transition state for HfCl₄ + Si(OOH)(OSiH₃)₃ → Hf(OOSi(OSiH₃)₃)Cl₃ + HCl in the gas phase, singlet path; second reactant: a molecular model of a hydroperoxide; surface modeled: silica / ωB97X-D3(BJ) (remark: another of the model's groups binds in the highest saddle, which may lie too low) / length of the breaking Hf–Cl bond: 2.74 Å / Hf–Cl Mayer BO (bond being broken): 0.41 / length of the breaking H–O bond: 1.43 Å / H–O Mayer BO (bond being broken): 0.23 / forming Hf–O bond length: 2.16 Å / Hf–O Mayer bond order (forming bond): 0.53
transition state of the gas-phase reaction HfCpCl3 + Si(NH2)(OSiH3)3 → Hf(NH2)CpCl2 + SiCl(OSiH3)3, singlet path; second reactant: a molecular model of an amino group on oxide; surface modeled: silicon oxynitride / ωB97X-D3(BJ) (remark: another of the model's groups binds in the highest saddle, which may lie too low) / length of the breaking Hf–Cl bond: 2.75 Å / Hf–Cl Mayer BO (bond being broken): 0.45 / length of the breaking Si–N bond: 1.89 Å / Si–N Mayer BO (bond being broken): 0.93 / forming Hf–N bond length: 2.27 Å / Hf–N Mayer bond order (forming bond): 0.60
gas-phase reaction HfCp2Cl2 + SiF(OH)(OSiH3)2 → Hf(OSiF(OSiH3)2)Cp2Cl + HCl, second reactant: a molecular model of a silanol beside a fluoride; surface modeled: silica / ωB97X-D3(BJ) / length of the reacting Hf–Cl bond in the first reactant: 2.41 Å / Mayer bond index for the Hf-Cl bond that reacts in the first reactant: 1.03 / atomic charge of Hf in the first reactant from Hirshfeld population analysis: 0.51 e / bond distance d(H–O) (reactant 2, reacting bond): 0.96 Å / Mayer bond order (MBO) of the reactive H–O bond in the second reactant: 0.93
gaseous HfCl(NH2)3 / PBE0-D3(BJ) / central-atom-to-ligand Hf-Cl distance: 2.369 Å / central-atom-to-ligand Hf-N distance: 2.012 Å / IAO partial charge of the central Hf atom: 1.43 e / Bader charge of the central Hf atom: 2.50 e